compound	symmetry	method	remark	result
Zn2MnO3	Cm	r2SCAN+U	-	crystal density 5.25 g/cc; ΔE vs. competing phases 13 meV/atom
EuPtTiTe5	Pm	DFT (r2SCAN)	the magnetic order is undecided	net spin moment 0.88 Bohr magnetons per atom